First-principles data

CaCl<sub>5</sub>V in C2/c, No. 15 by PBE (remark: doubtful) -> mean density of states in a window of roughly ±0.4 eV centred on E<sub>F</sub> 0.422 states/eV per atom, spin polarization around the Fermi energy 100 %
ordered Hf<sub>0.25</sub>Zr<sub>0.5</sub>Ti<sub>0.25</sub>N in Cmme, No. 67 by optB88-vdW -> mean density of states in a window of roughly ±0.4 eV centred on E<sub>F</sub> 0.360 states/eV per atom
VWO4 in Pc by PBE -> mean density of states in a window of roughly ±0.4 eV centred on E<sub>F</sub> 0.363 states/eV per atom, spin polarization around the Fermi energy -1.39 %
Cu<sub>3</sub>OS<sub>5</sub>Zn<sub>3</sub> in P3m1, No. 156, external pressure of 3 GPa by r2SCAN+D3(BJ) -> mean density of states in a window of roughly ±0.4 eV centred on E<sub>F</sub> 0.216 states/eV per atom